DFT results

Cl-segregated Mo(110)/3C-SiC(111) coincidence interface, Si-terminated, one solute per 0.84 nm² of interface, lattice-matched at 6:5 surface cells with a 19.5° twist, mismatch strain of 2.3% and 0.2% taken up by SiC / RPBE (remark: the same calculation in r2SCAN missed its lab check; an idealized interface, with no sites tried inside the SiC; includes a transfer of charge that parted faces wouldn't have) / free-surface minus interface segregation energy per solute atom (Rice-Wang, negative = embrittling), with the solute on the SiC fracture surface: -4.13 eV
C at the (20-21)[1-210] symmetric tilt grain boundary in hcp Ru, one solute atom per 0.72 nm² / r2SCAN meta-GGA (remark: only its sign was checked against measurements; the host has moments that may be an artifact) / Rice-Wang change in cleavage work per impurity atom (negative when embrittling), impurity at its minimum-energy site on either cleaved surface: -0.89 eV / segregation-induced change in ideal work of fracture per unit area, solute at its most stable site on either fracture surface: -0.20 J/m^2
O at the Σ13 symmetric tilt grain boundary of fcc Cu with boundary plane (431) and tilt axis [-111], one solute per 0.98 nm² of boundary area / r2SCAN meta-GGA (remark: only its sign was checked against measurements) / Δ(2γ_int) per solute atom in the Rice-Wang model, solute in the as-cleaved position (negative = embrittling): -0.54 eV / ΔW_sep (solute at its as-cleaved surface site): -0.09 J/m^2
S substituting for Si at the coincidence interface of tetragonal MoSi2(110) with Ta-terminated WC-type TaN(0001), one solute per 0.71 nm² of interface, lattice-matched at 4:9 surface cells with a 0.1° twist, mismatch strain of 2.8% and 2.5% taken up by TaN / RPBE (remark: the same calculation in r2SCAN missed its lab check; an idealized interface, with no sites tried inside the TaN; the conductor would break within itself first) / free-surface minus interface segregation energy per solute atom (Rice-Wang, negative = embrittling), with the solute on the MoSi2 fracture surface: -1.62 eV
interstitial B in the Σ11 (113)[1-10] symmetric tilt GB of CaF2-structured NiSi2, one solute per 0.72 nm² of boundary area / r2SCAN meta-GGA (remark: not checked against measurements) / Rice-Wang change in cleavage work per impurity atom (negative when embrittling), impurity at its minimum-energy site on either cleaved surface: 0.06 eV / segregation-induced change in ideal work of fracture per unit area, solute at its most stable site on either fracture surface: 0.01 J/m^2 / segregation energy at the free surface for the solute in its preferred site on either fracture surface, zero at an interstitial site in bulk NiSi2 (negative = segregates): -3.13 eV
B at the Cu(111)/β-Si3N4(0001) coincidence interface, one solute per 0.50 nm² of interface, lattice-matched at 9:1 surface cells with a 0° twist, mismatch strain of -0.3% and -0.3% taken up by Si3N4 / RPBE (remark: the same calculation in r2SCAN missed its lab check; an idealized interface, with no sites tried inside the Si3N4; the fracture surfaces are metastable; the conductor would break within itself first; includes a transfer of charge that parted faces wouldn't have) / free-surface minus interface segregation energy per solute atom (Rice-Wang, negative = embrittling), with the solute on the Si3N4 fracture surface: -1.04 eV
S substituting for Sc at the coincidence interface of Al3Sc(111) with Si-terminated 3C-SiC(111), one solute per 1.16 nm² of interface, lattice-matched at 4:13 surface cells with a 13.9° twist, mismatch strain of 4.1% and 4.1% taken up by SiC / DFT (PBEsol) (remark: the same calculation in r2SCAN missed its lab check; an idealized interface, with no sites tried inside the SiC; the conductor would break within itself first) / free-surface minus interface segregation energy per solute atom (Rice-Wang, negative = embrittling), with the solute on the Al3Sc fracture surface: 0.51 eV
P-doped Ir Σ5 (210)[001] symmetric tilt grain boundary (fcc), one solute per 0.83 nm² of boundary area / r2SCAN meta-GGA (remark: only its sign was checked against measurements; the fracture surfaces are metastable) / Δ(2γ_int) per solute atom in the Rice-Wang model, solute in the as-cleaved position (negative = embrittling): -1.51 eV / ΔW_sep (solute at its as-cleaved surface site): -0.29 J/m^2
Si substituting for Sc at the coincidence interface of Al3Sc(111) with two sheets of graphene, area per solute 0.87 nm², commensurate at 3:16 surface cells, twist angle of 30°, in-plane strains of 1.8% and 1.8% in the graphene / r2SCAN+rVV10 (remark: the same calculation in r2SCAN missed its lab check; an idealized interface, with no sites tried inside the graphene) / free-surface minus interface segregation energy per solute atom (Rice-Wang, negative = embrittling), with the solute on the Al3Sc fracture surface: -0.30 eV / solute effect on work of separation, ΔW_sep per unit area, solute on the Al3Sc cleavage surface: -0.06 J/m^2
fcc Rh Σ5 (001) twist grain boundary containing Cl, one solute per 0.72 nm² of boundary area / DFT (PBEsol) (remark: only its sign in r2SCAN was checked against measurements) / Δ(2γ_int) per solute atom in the Rice-Wang model, solute in the as-cleaved position (negative = embrittling): -3.07 eV
As substitution for Si at the (011) TB of C54 TiSi2, area per solute 1.13 nm², axis convention a < b < c / RPBE (remark: not checked against measurements) / Δ(2γ_int) per solute atom in the Rice-Wang model, solute in the as-cleaved position (negative = embrittling): -0.82 eV
C at the Ru(0001)/β-Si3N4(0001) coincidence interface, one solute per 1.58 nm² of interface, lattice-matched at 25:3 surface cells with a 30° twist, mismatch strain of 2.6% and 2.6% taken up by Si3N4 / RPBE (remark: the same calculation in r2SCAN missed its lab check; an idealized interface, with no sites tried inside the Si3N4; includes a transfer of charge that parted faces wouldn't have) / free-surface minus interface segregation energy per solute atom (Rice-Wang, negative = embrittling), with the solute on the Si3N4 fracture surface: 0.71 eV
S at the Rh(111)/Ti(0001) coincidence interface, interfacial solute density of one atom per 1.00 nm², 16:13 surface cells in coincidence at 13.9°, titanium layer strained by 1.6% and 1.6% / RPBE (remark: the same calculation in r2SCAN missed its lab check; an idealized interface, with no sites tried inside the Ti; a lower, rearranged form isn't counted; the conductor would break within itself first) / solute-induced change in the work of separation per solute atom in the Rice-Wang model, solute on the Rh side after fracture (negative = embrittling): -2.23 eV
N at the coincidence interface of Ru(0001) with N-terminated WC-type TaN(0001), one solute per 1.01 nm² of interface, lattice-matched at 16:13 surface cells with a 13.9° twist, mismatch strain of 2.2% and 2.2% taken up by TaN / RPBE (remark: the same calculation in r2SCAN missed its lab check; an idealized interface, with no sites tried inside the TaN; the fracture surfaces are metastable) / free-surface minus interface segregation energy per solute atom (Rice-Wang, negative = embrittling), with the solute on the TaN fracture surface: -0.21 eV
Al occupying Si sites at the coincidence-lattice interface of B20-structured CoSi(001) against Ti-terminated TiN(111), one solute per 1.15 nm² of interface, lattice-matched at 6:15 surface cells with a 0° twist, mismatch strain of 1.5% and -2.4% taken up by TiN / DFT (PBEsol) (remark: the same calculation in r2SCAN missed its lab check; an idealized interface, with no sites tried inside the TiN; the interface was relaxed in a higher electronic state; the conductor would break within itself first) / free-surface minus interface segregation energy per solute atom (Rice-Wang, negative = embrittling), with the solute on the TiN fracture surface: 2.75 eV
interstitial O at the coincidence interface of tetragonal MoSi2(110) with N-terminated TiN(111), one solute per 0.71 nm² of interface, lattice-matched at 4:9 surface cells with a 0.1° twist, mismatch strain of 0.9% and 0.6% taken up by TiN / RPBE (remark: the same calculation in r2SCAN missed its lab check; an idealized interface, with no sites tried inside the TiN; the fracture surfaces are metastable) / free-surface minus interface segregation energy per solute atom (Rice-Wang, negative = embrittling), with the solute on the TiN fracture surface: 1.03 eV